Calculated properties

Within r2SCAN, UBi2 in Pnma is found to have a magnetic moment of 0.82 μB per atom.
rhombohedral SiCl3 in R-3, rhombohedral (at 1 GPa) was studied in TASK, where its calculated band gap equals 6.37 eV.
cubic Hg3BeS4 in P-43m, cubic was studied in HSE06, where its calculated direct gap Eg,dir equals 1.529 eV and its hole effective mass mh* harmonically averaged over directions equals 0.861 m0.
Within HSE06, HfAu5 in Cmmm (on the lattice of HfRh5) is found to have a near-Fermi-level density of states (DOS, window half-width ≈ 0.2 eV) of 0.348 states/eV per atom.
orthorhombic CrSCl in Pmmn, orthorhombic was studied in GW (G0W0 from HSE06) (remark: doubtful), where its calculated band gap equals 2.73 eV.
Within HSE06, triclinic Li2HPS4 in P1, triclinic is found to have a calculated band gap of 3.70 eV.
rhombohedral HfZnO3 in R3c, rhombohedral was studied in PBEsol+U, where its average electron effective mass equals 0.39 m0.
triclinic GeSeTe in P1, triclinic was studied in TASK (remark: doubtful), where its average electron effective mass equals 0.74 m0.
CsOsF6 in R-3m (+1% uniaxial strain along [1-100], other dimensions held) was studied in HSE06, where its magnetic moment equals 0.38 μB per atom.
cubic RhHf3 in Pm-3n, cubic was studied in PBEsol, where its ρ equals 14.16 g/cc, its mean NN distance equals 2.734 angstrom, its lattice parameter a equals 5.311 angstrom and its average nearest-neighbor distance at the 14-coordinate Hf site equals 3.086 angstrom.
Within r2SCAN, tetragonal SnTi in I4/mmm, tetragonal is found to have a calculated band gap of 0.00 eV.
Within MACE-MPA-0 (machine-learned potential), rhombohedral HfCdO3 in R-3, rhombohedral is found to have a bulk elastic modulus of 135 GPa.
Within MACE-MPA-0 (machine-learned potential), tetragonal AlCoFe2C in P4/mmm, tetragonal (at 6 GPa) is found to have a cell volume per atom of 10.2 Å³ per atom.
PbSiGe2 in Pmm2 was studied in MACE-MPA-0 (machine-learned potential), where its cell volume per atom equals 26.5 Å³ per atom.
C2H2BClF3N in P-1 was studied in HSE06+D3(BJ), where its calculated direct gap Eg,dir equals 6.441 eV.
Within PET-OMat-S+D3(BJ) (machine-learned potential), orthorhombic CTe2 in Pbcn, orthorhombic (remark: without LO-TO splitting) is found to have a highest phonon wavenumber at q = 0 (without LO–TO splitting) of 1062 cm^-1.
monoclinic InAu5 in P2/m, monoclinic was studied in HSE06, where its formation energy per atom equals -0.10 eV per atom.
Within PBEsol, PdInSb4 in P4/mmm (on the lattice of PdAgSb4) is found to have a near-Fermi-level density of states (DOS, window half-width ≈ 0.2 eV) of 0.528 states/eV per atom.
Within WC, monoclinic Ga2NiCo in Pm, monoclinic is found to have a near-Fermi-level density of states (DOS, window half-width ≈ 0.2 eV) of 0.507 states/eV per atom and a mean Fermi speed of 4.066 10⁵ m/s.
Within SevenNet-0+D3(BJ) (machine-learned potential), ZnSnN2 in R3m (started as Cm) is found to have a cell volume per atom of 13.7 Å³ per atom.
rhombohedral Cr3Cu2SbSe8 in R-3m, rhombohedral (spins 120° order) was studied in HSE06, where its calculated band gap equals 0.00 eV.
Hf3Ti3CoSeS in P-6 (-1.6% biaxial strain in the (0001) plane) was studied in PET-OMAD-S (machine-learned potential), where its cell volume per atom equals 15.8 Å³ per atom.
Within MACE-MPA-0 (machine-learned potential), orthorhombic Ru5PdGe3 in Amm2, orthorhombic is found to have a minimum optical phonon frequency ω_min at the Γ point (imaginary modes negative) of 26.94 cm^-1.
Within PBEsol, tetragonal CuBa2Br6 in I4/mmm, tetragonal is found to have a formation energy per atom of -1.69 eV per atom.